a freestanding ZrO2 membrane with (001) faces and 6 cation layers, derived from the centrosymmetric Pbcn polymorph (indexed with a = 5.0 Å, b = 5.6 Å, c = 5.2 Å, coverage of 2 H2O per 28 Å² on each surface) was studied in PBEsol on r2SCAN+rVV10 geometries (remark: not checked against measurements; the Pbcn crystal isn't quite a minimum; it may have no barrier to the lower form; sensitive to the arrangement of H; only metastable), where its vacuum-level difference ΔE_vac between the two sides (absolute value) equals 0.00 eV. a free-standing (100) slab of tetragonal (P42/nmc) HfO2 with 8 cation layers (orientation given for a 3.6 × 3.6 × 5.2 Å bulk cell, each surface with 1 NH in place of 1 O per 37 Å²) was studied in HSE06 on r2SCAN+rVV10 geometries (remark: not checked against measurements; the film left that phase as it relaxed, and what it became depends on the search; sensitive to the arrangement of H), where its vacuum-level difference ΔE_vac between the two sides (absolute value) equals 0.00 eV. Within r2SCAN+rVV10, a substrate-free Hf0.5Zr0.5O2 film 6 cation layers thick, cut parallel to the (100) plane of the monoclinic P21/c crystal (2 HF adsorbed on each side of the slab per 27 Å² cell, alternating Hf and Zr cation planes) (remark: not checked against measurements; sensitive to the arrangement of H) is found to have a vacuum-level difference ΔE_vac between the two sides (absolute value) of 0.00 eV and an ionisation energy change ΔIE from the bare film (bulk band-edge reference, two-face average) of 0.11 eV. a β-Ga2O3(010) slab in vacuum (10 cation layers, bulk space group C2/m) (indexed with a = 12.2 Å, b = 3.0 Å, c = 5.8 Å, coverage of 2 NH3 per 69 Å² on each surface) was studied in LDA on r2SCAN+rVV10 geometries (remark: not checked against measurements; sensitive to the arrangement of H), where its vacuum-level difference ΔE_vac between the two sides (absolute value) equals 0.00 eV. Within LDA on r2SCAN+rVV10 geometries, a free-standing fluorite-type CeO2 (Fm-3m) nanosheet with (111) faces and 5 cation layers (adsorbate density 3 H2O/51 Å² on each face) (remark: not checked against measurements; sensitive to the arrangement of H) is found to have a vacuum-level difference ΔE_vac between the two sides (absolute value) of 0.43 eV. a freestanding (100)-oriented brookite (Pbca) TiO2 film 6 cation layers thick (orientation given for a 9.2 × 5.4 × 5.1 Å bulk cell, each surface with 1 NH in place of 1 O per 28 Å²) was studied in r2SCAN+rVV10 (remark: not checked against measurements; sensitive to the arrangement of H), where its vacuum-level difference ΔE_vac between the two sides (absolute value) equals 0.01 eV and its ionisation energy change ΔIE from the bare film (bulk band-edge reference, two-face average) equals -1.06 eV.